DFT results

FeCuP in P4/nmm by r²SCAN -> imaginary dielectric function ε_2 (interband only) at 0.5 eV 25, imaginary dielectric function ε_2 (interband only) at 0.75 eV 37, imaginary dielectric function ε_2 (interband only) at 1 eV 36, imaginary dielectric function ε_2 (interband only) at 1.25 eV 23, imaginary dielectric function ε_2 (interband only) at 1.5 eV 29, imaginary dielectric function ε_2 (interband only) at 2 eV 25
Ti4C2BiSb in P-6m2 by r²SCAN -> imaginary dielectric function ε_2 (interband only) at 3 eV 13, imaginary dielectric function ε_2 (interband only) at 5 eV 14
MgAu6Al5 in Cmmm by r²SCAN -> imaginary dielectric function ε_2 (interband only) at 0.5 eV 74, imaginary dielectric function ε_2 (interband only) at 0.75 eV 55, imaginary dielectric function ε_2 (interband only) at 1 eV 56, imaginary dielectric function ε_2 (interband only) at 1.25 eV 47, imaginary dielectric function ε_2 (interband only) at 1.5 eV 39, imaginary dielectric function ε_2 (interband only) at 2 eV 20
HoNi2P2 in I4/mmm by r²SCAN -> imaginary dielectric function ε_2 (interband only) at 3 eV 12, imaginary dielectric function ε_2 (interband only) at 5 eV 7.6